Calculated properties

Compound & Case & Functional & Remark & Result \\
\hline
α-cristobalite SiO2(101) with 4.9 NH2 per nm² & band of the torsion of CH3 bonded to N (mixed with the Hf-N stretch of N bonded to two C and Hf; one mode per cell) at the reacting site after the step N-H* + Hf(NEtMe)4 → N-Hf(NEtMe)3* + HNEtMe, 1.6 nm² cell & GGA-PBEsol & not checked against measurements; one of several forms of this termination; the product may have lower forms & infrared intensity (per cell, field normal to the surface) 0.0 km/mol \\
amorphous Si3N4 with 4.3 F and 4.3 NH per nm² & band of the N-H stretch of hydrogen-bonded NH bonded to two Si (2 modes per cell), lateral cell size 1.2 nm² & GGA-PBEsol & not checked against measurements; one small patch, and a learned potential made the glass; rough, from few k-points & infrared intensity (per cell, summed over both in-plane directions) 130 km/mol \\
clean Ru(0001) & band of the skeletal bend at C bonded to O, two Ru and W (mixed with the W-C stretch of C bonded to O and W; the 2nd highest in wavenumber of 3 such; one mode per cell) at the reacting site after the step W(CO)6 → W(CO)5* + CO*, lateral cell size 1.0 nm² & r2SCAN+rVV10 & not checked against measurements; the product may have lower forms & infrared intensity (per cell, field normal to the surface) 0.0 km/mol \\
otherwise clean Si(111)-2×2 with adatoms & band of the Ge-H stretch of GeH bonded to three Si (one mode per cell) at the reacting site before the step Cl* + H* → HCl(g) (at an adatom and the nearest rest atom (Si-Cl and Ge-H)), lateral cell size 1.5 nm² & GGA-PBEsol & not checked against measurements; rough, from few k-points & infrared intensity (per cell, summed over both in-plane directions) 0.1 km/mol \\
a-InGaZnO$_{4}$ with 6.9 surface OH sites per nm² & band of the bend of OH bonded to Ga and In (mixed with the Si-O stretch of O bonded to Ga and Si; the higher in wavenumber of 2 such; one mode per cell) at the reacting site after the step O-SiH2(NHtBu)* + H2O → O-SiH2(OH)* + tBuNH2 (earlier: SiH2(NHtBu)2 binds at O-H and loses NHtBu as tBuNH2), lateral cell size 1.2 nm² & GGA-PBEsol & not checked against measurements; one small patch, and a learned potential made the glass; the product may have lower forms; rough, from few k-points & infrared intensity (per cell, summed over both in-plane directions) 480 km/mol \\
hydroxylated monoclinic HfO$_{2}$(-111) with terminal and bridging OH densities of 2.3 and 2.3 nm⁻² respectively & band of the antisymmetric In-C stretch of CH3 bonded to In (one mode per cell) at the reacting site after the step O-H* + InMe3 → O-InMe2* + CH4, lateral cell size 1.3 nm² & GGA-PBEsol & not checked against measurements; another conformer than in r2SCAN+rVV10; noisy force constants; the product may have lower forms & infrared intensity (per cell, field normal to the surface) 0.1 km/mol \\
clean Rh(111) & band of the antisymmetric C-H stretch of CH3 bonded to C (the 3rd highest in wavenumber of 3 such; one mode per cell) at the reacting site after the step ZnEt2 → ZnEt* + Et*, lateral cell size 1.0 nm² & rev-vdW-DF2 & not checked against measurements; the product may have lower forms & infrared intensity (per cell, field normal to the surface) 0.0 km/mol \\
a-Al$_{2}$O$_{3}$ with 7.2 surface OH sites per nm² & band of the bend of OH bonded to three Al (the lower in wavenumber of 2 such; one mode per cell) at the reacting site before the step O-H* + HfCl4 → O-HfCl3* + HCl, lateral cell size 1.1 nm² & r2SCAN+rVV10 & not checked against measurements; one small patch, and a learned potential made the glass; other bonds also changed, which the equation doesn't show & infrared intensity (per cell, field normal to the surface) 18 km/mol \\
hydroxylated hexagonal La$_{2}$O$_{3}$(0001) surface with 10.0 OH/nm² & band of the bend of OH bonded to three La (the 4th highest in wavenumber of 4 such; one mode per cell) at the reacting site before the step O-H* + HfCl4 → O-HfCl3* + HCl, lateral cell size 1.2 nm² & GGA-PBEsol & not checked against measurements; one of several forms of this termination; rough, from few k-points & infrared intensity (per cell, summed over both in-plane directions) 1.0 km/mol \\
AlN(10-10) surface with each top-layer Al capped by one NH$_{2}$ and each top-layer N by one H & band of the rock of NH2 bonded to Al (mixed with the Al-N stretch of NH2 bonded to Al; 2 modes per cell) at the reacting site after the step N-H* + MoO2Cl2 → N-MoO2Cl* + HCl, lateral cell size 0.9 nm² & GGA-PBEsol & not checked against measurements; the product may have lower forms & infrared intensity (per cell, field normal to the surface) 1.1 km/mol \\
clean Mo(110) & band of the C-H stretch of CH bonded to two C and two Mo (mixed with the antisymmetric C-H stretch of CH3 bonded to C; one mode per cell) at the reacting site after the step Pt(MeCp)Me3 → Pt(MeCp)Me2* + Me*, lateral cell size 1.1 nm² & rev-vdW-DF2 & not checked against measurements; other bonds also changed, which the equation doesn't show; the product may have lower forms & infrared intensity (per cell, field normal to the surface) 0.0 km/mol \\
H$_{2}$S/zb-ZnS(110) (one molecule per top-layer Zn, 1/3 dissociated into SH and H) & band of the rock of SH2 bonded to Zn (mixed with the wag of SH2 bonded to Zn; the higher in wavenumber of 2 such; one mode per cell) at the reacting site after the step S-H* + HfCl4 → S-HfCl3* + HCl, lateral cell size 1.2 nm² & GGA-PBEsol & not checked against measurements; the product may have lower forms & infrared intensity (per cell, field normal to the surface) 0.2 km/mol \\